First-principles data

When the (10-11) surface of LaPdCu (space group P-6m2) (ending in Pd over La) is calculated with r²SCAN, the work function Φ is 3.1 eV. We ran r²SCAN on the (101) Al2SiO surface (space group I-42d, #122) (terminated by half a layer of Al over O) and found that its work function Φ is 4.1 eV.